Calculated properties

O7 S3 Si2 Y4 in I4$_{1}$/amd by r2SCAN → mass density 4.43 g/cm³ [experimental value: O7 S3 Si2 Y4 (phase not stated): density 4.451 g/cm³ (100 K, from X-ray cell)]
Ba2 Mo1 Nd1 O6 in C2/m by r²SCAN+U → mass density 6.48 g/cm³
In4 Sc1 in I4/m by r2SCAN (remark: elastically unstable) → mass density 7.01 g/cm³
In1 Ni2 S3 in Pc by r2SCAN → mass density 4.73 g/cm³
As1 La2 Pd4 Sb3 in P-4m2 by r2SCAN → mass density 8.55 g/cm³
O6 Sn1 Sr2 V1 in P2$_{1}$/c by r²SCAN+U → mass density 5.90 g/cm³
La1 O6 Ru1 Sb1 in P312 by r2SCAN → mass density 6.09 g/cm³
In1 O5 Sr1 Ta1 in C2/c by r2SCAN → mass density 6.44 g/cm³